Simulation summary

DFT (r2SCAN) run on Pd2Si2Th [I4/mmm, no. 139] finished: (1/ρ)(dρ/dT) at 300 K = 0.36 % per K, specific electrical resistance at 77 K = 3.1 micro-ohm cm, electrical resistivity ρ at 300 K of a 8 nm wire oriented along the most favourable of the three axes = 21 micro-ohm cm, current-weighted average electron MFP ⟨ℓ⟩ at 300 K = 7.8 nm, Drude lifetime τ_D at T = 300 K = 11 fs, κ_e (Wiedemann–Franz, 300 K) = 41 W/m-K
PBEsol with spin–orbit coupling run on half-Heusler BiCuMg finished: (1/ρ)(dρ/dT) at 300 K = 0.35 % per K, specific electrical resistance at 77 K = 3.4 micro-ohm cm, electrical resistivity ρ at 300 K of a 8 nm wire oriented along the most favourable of the three axes = 37 micro-ohm cm, current-weighted average electron MFP ⟨ℓ⟩ at 300 K = 19 nm, Drude lifetime τ_D at T = 300 K = 25 fs, κ_e (Wiedemann–Franz, 300 K) = 42 W/m-K
DFT (r2SCAN) run on ThRhSi3 [I4mm] finished: (1/ρ)(dρ/dT) at 300 K = 0.38 % per K, specific electrical resistance at 77 K = 4.3 micro-ohm cm, electrical resistivity ρ at 300 K of a 8 nm wire oriented along the most favourable of the three axes = 39 micro-ohm cm, current-weighted average electron MFP ⟨ℓ⟩ at 300 K = 6.9 nm, Drude lifetime τ_D at T = 300 K = 9.9 fs, κ_e (Wiedemann–Franz, 300 K) = 24 W/m-K
DFT (r2SCAN) run on In4PdSr [Cmcm, no. 63] finished: (1/ρ)(dρ/dT) at 300 K = 0.34 % per K, specific electrical resistance at 77 K = 4.4 micro-ohm cm, electrical resistivity ρ at 300 K of a 8 nm wire oriented along the most favourable of the three axes = 29 micro-ohm cm, current-weighted average electron MFP ⟨ℓ⟩ at 300 K = 8.9 nm, Drude lifetime τ_D at T = 300 K = 9.7 fs, κ_e (Wiedemann–Franz, 300 K) = 36 W/m-K
DFT (r2SCAN) run on CaInPd [Pnma, no. 62] finished: (1/ρ)(dρ/dT) at 300 K = 0.35 % per K, specific electrical resistance at 77 K = 3.7 micro-ohm cm, electrical resistivity ρ at 300 K of a 8 nm wire oriented along the most favourable of the three axes = 22 micro-ohm cm, current-weighted average electron MFP ⟨ℓ⟩ at 300 K = 9.8 nm, Drude lifetime τ_D at T = 300 K = 14 fs, κ_e (Wiedemann–Franz, 300 K) = 40 W/m-K
DFT (r2SCAN) run on In8Mg3Sr3 [Immm, no. 71] finished: (1/ρ)(dρ/dT) at 300 K = 0.35 % per K, specific electrical resistance at 77 K = 6.9 micro-ohm cm, electrical resistivity ρ at 300 K of a 8 nm wire oriented along the most favourable of the three axes = 50 micro-ohm cm, current-weighted average electron MFP ⟨ℓ⟩ at 300 K = 8.2 nm, Drude lifetime τ_D at T = 300 K = 11 fs, κ_e (Wiedemann–Franz, 300 K) = 22 W/m-K
PBEsol with spin–orbit coupling run on HfSeSi [P4/nmm, no. 129] finished: (1/ρ)(dρ/dT) at 300 K = 0.39 % per K, specific electrical resistance at 77 K = 2.9 micro-ohm cm, electrical resistivity ρ at 300 K of a 8 nm wire oriented along the most favourable of the three axes = 72 micro-ohm cm, current-weighted average electron MFP ⟨ℓ⟩ at 300 K = 22 nm, Drude lifetime τ_D at T = 300 K = 33 fs, κ_e (Wiedemann–Franz, 300 K) = 31 W/m-K
DFT (r2SCAN) run on As3Sn4 [R-3m, no. 166] finished: (1/ρ)(dρ/dT) at 300 K = 0.35 % per K, specific electrical resistance at 77 K = 4.5 micro-ohm cm, electrical resistivity ρ at 300 K of a 8 nm wire oriented along the most favourable of the three axes = 36 micro-ohm cm, current-weighted average electron MFP ⟨ℓ⟩ at 300 K = 8.7 nm, Drude lifetime τ_D at T = 300 K = 8.4 fs, κ_e (Wiedemann–Franz, 300 K) = 31 W/m-K
DFT (r2SCAN) run on CaPtSi [P2_13, no. 198] finished: (1/ρ)(dρ/dT) at 300 K = 0.37 % per K, specific electrical resistance at 77 K = 4.4 micro-ohm cm, electrical resistivity ρ at 300 K of a 8 nm wire oriented along the most favourable of the three axes = 58 micro-ohm cm, current-weighted average electron MFP ⟨ℓ⟩ at 300 K = 14 nm, Drude lifetime τ_D at T = 300 K = 22 fs, κ_e (Wiedemann–Franz, 300 K) = 27 W/m-K
DFT (r2SCAN) run on GaSi3Y3 [Imm2, no. 44] finished: (1/ρ)(dρ/dT) at 300 K = 0.38 % per K, specific electrical resistance at 77 K = 4.2 micro-ohm cm, electrical resistivity ρ at 300 K of a 8 nm wire oriented along the most favourable of the three axes = 29 micro-ohm cm, current-weighted average electron MFP ⟨ℓ⟩ at 300 K = 8.4 nm, Drude lifetime τ_D at T = 300 K = 15 fs, κ_e (Wiedemann–Franz, 300 K) = 23 W/m-K
DFT (r2SCAN) run on HfN3Y2 [Immm, no. 71] finished: (1/ρ)(dρ/dT) at 300 K = 0.46 % per K, specific electrical resistance at 77 K = 1.2 micro-ohm cm, electrical resistivity ρ at 300 K of a 8 nm wire oriented along the most favourable of the three axes = 29 micro-ohm cm, current-weighted average electron MFP ⟨ℓ⟩ at 300 K = 10 nm, Drude lifetime τ_D at T = 300 K = 11 fs, κ_e (Wiedemann–Franz, 300 K) = 46 W/m-K
PBEsol with spin–orbit coupling run on AuInN2Ti4 [P-6m2, no. 187] finished: (1/ρ)(dρ/dT) at 300 K = 0.42 % per K, specific electrical resistance at 77 K = 4.1 micro-ohm cm, electrical resistivity ρ at 300 K of a 8 nm wire oriented along the most favourable of the three axes = 55 micro-ohm cm, current-weighted average electron MFP ⟨ℓ⟩ at 300 K = 5.7 nm, Drude lifetime τ_D at T = 300 K = 14 fs, κ_e (Wiedemann–Franz, 300 K) = 17 W/m-K
PBEsol with spin–orbit coupling run on AuIrSn2 [P-3m1, no. 164] finished: (1/ρ)(dρ/dT) at 300 K = 0.34 % per K, specific electrical resistance at 77 K = 3.1 micro-ohm cm, electrical resistivity ρ at 300 K of a 8 nm wire oriented along the most favourable of the three axes = 20 micro-ohm cm, current-weighted average electron MFP ⟨ℓ⟩ at 300 K = 8.0 nm, Drude lifetime τ_D at T = 300 K = 8.8 fs, κ_e (Wiedemann–Franz, 300 K) = 50 W/m-K
DFT (r2SCAN) run on L12 Pd3Y finished: (1/ρ)(dρ/dT) at 300 K = 0.35 % per K, specific electrical resistance at 77 K = 1.2 micro-ohm cm, electrical resistivity ρ at 300 K of a 8 nm wire oriented along the most favourable of the three axes = 19 micro-ohm cm, current-weighted average electron MFP ⟨ℓ⟩ at 300 K = 26 nm, Drude lifetime τ_D at T = 300 K = 32 fs, κ_e (Wiedemann–Franz, 300 K) = 110 W/m-K
DFT (r2SCAN) run on Al9HfSc2 [P4/mmm, no. 123] finished: (1/ρ)(dρ/dT) at 300 K = 0.40 % per K, specific electrical resistance at 77 K = 0.84 micro-ohm cm, electrical resistivity ρ at 300 K of a 8 nm wire oriented along the most favourable of the three axes = 30 micro-ohm cm, current-weighted average electron MFP ⟨ℓ⟩ at 300 K = 17 nm, Drude lifetime τ_D at T = 300 K = 17 fs, κ_e (Wiedemann–Franz, 300 K) = 78 W/m-K
PBEsol with spin–orbit coupling run on ordered W0.25Mo0.75 [Fm-3m, no. 225] finished: (1/ρ)(dρ/dT) at 300 K = 0.38 % per K, specific electrical resistance at 77 K = 0.82 micro-ohm cm, electrical resistivity ρ at 300 K of a 8 nm wire oriented along the most favourable of the three axes = 18 micro-ohm cm, current-weighted average electron MFP ⟨ℓ⟩ at 300 K = 12 nm, Drude lifetime τ_D at T = 300 K = 12 fs, κ_e (Wiedemann–Franz, 300 K) = 100 W/m-K
DFT (r2SCAN) run on Sr3Ir4Sn4 [I-43m] finished: (1/ρ)(dρ/dT) at 300 K = 0.35 % per K, specific electrical resistance at 77 K = 26 micro-ohm cm, electrical resistivity ρ at 300 K of a 8 nm wire oriented along the most favourable of the three axes = 190 micro-ohm cm, current-weighted average electron MFP ⟨ℓ⟩ at 300 K = 4.1 nm, Drude lifetime τ_D at T = 300 K = 8.2 fs, κ_e (Wiedemann–Franz, 300 K) = 5.5 W/m-K
PBEsol with spin–orbit coupling run on ordered Hf0.2Zr0.8C [I4/mmm, no. 139] finished: (1/ρ)(dρ/dT) at 300 K = 0.52 % per K, specific electrical resistance at 77 K = 0.95 micro-ohm cm, electrical resistivity ρ at 300 K of a 8 nm wire oriented along the most favourable of the three axes = 49 micro-ohm cm, current-weighted average electron MFP ⟨ℓ⟩ at 300 K = 23 nm, Drude lifetime τ_D at T = 300 K = 31 fs, κ_e (Wiedemann–Franz, 300 K) = 42 W/m-K
DFT (r2SCAN) run on Ca2MgPt2 [Immm, no. 71] finished: (1/ρ)(dρ/dT) at 300 K = 0.35 % per K, specific electrical resistance at 77 K = 1.7 micro-ohm cm, electrical resistivity ρ at 300 K of a 8 nm wire oriented along the most favourable of the three axes = 19 micro-ohm cm, current-weighted average electron MFP ⟨ℓ⟩ at 300 K = 17 nm, Drude lifetime τ_D at T = 300 K = 20 fs, κ_e (Wiedemann–Franz, 300 K) = 78 W/m-K
PBEsol with spin–orbit coupling run on Pt3Si [C2/m, no. 12] finished: (1/ρ)(dρ/dT) at 300 K = 0.35 % per K, specific electrical resistance at 77 K = 6.9 micro-ohm cm, electrical resistivity ρ at 300 K of a 8 nm wire oriented along the most favourable of the three axes = 110 micro-ohm cm, current-weighted average electron MFP ⟨ℓ⟩ at 300 K = 18 nm, Drude lifetime τ_D at T = 300 K = 47 fs, κ_e (Wiedemann–Franz, 300 K) = 20 W/m-K
DFT (r2SCAN) run on CNb2 [P-3m1, no. 164] finished: (1/ρ)(dρ/dT) at 300 K = 0.41 % per K, specific electrical resistance at 77 K = 2.5 micro-ohm cm, electrical resistivity ρ at 300 K of a 8 nm wire oriented along the most favourable of the three axes = 52 micro-ohm cm, current-weighted average electron MFP ⟨ℓ⟩ at 300 K = 13 nm, Drude lifetime τ_D at T = 300 K = 22 fs, κ_e (Wiedemann–Franz, 300 K) = 32 W/m-K
DFT (r2SCAN) run on Heusler ScCu2In [Fm-3m] finished: (1/ρ)(dρ/dT) at 300 K = 0.36 % per K, specific electrical resistance at 77 K = 2.5 micro-ohm cm, electrical resistivity ρ at 300 K of a 8 nm wire oriented along the most favourable of the three axes = 25 micro-ohm cm, current-weighted average electron MFP ⟨ℓ⟩ at 300 K = 10 nm, Drude lifetime τ_D at T = 300 K = 14 fs, κ_e (Wiedemann–Franz, 300 K) = 52 W/m-K
DFT (r2SCAN) run on AgAl2 [P-3m1, no. 164] finished: (1/ρ)(dρ/dT) at 300 K = 0.38 % per K, specific electrical resistance at 77 K = 0.64 micro-ohm cm, electrical resistivity ρ at 300 K of a 8 nm wire oriented along the most favourable of the three axes = 12 micro-ohm cm, current-weighted average electron MFP ⟨ℓ⟩ at 300 K = 21 nm, Drude lifetime τ_D at T = 300 K = 15 fs, κ_e (Wiedemann–Franz, 300 K) = 150 W/m-K
DFT (r2SCAN) run on Mo5Si3 [P63/mcm] finished: (1/ρ)(dρ/dT) at 300 K = 0.38 % per K, specific electrical resistance at 77 K = 9.8 micro-ohm cm, electrical resistivity ρ at 300 K of a 8 nm wire oriented along the most favourable of the three axes = 57 micro-ohm cm, current-weighted average electron MFP ⟨ℓ⟩ at 300 K = 2.0 nm, Drude lifetime τ_D at T = 300 K = 6.2 fs, κ_e (Wiedemann–Franz, 300 K) = 10 W/m-K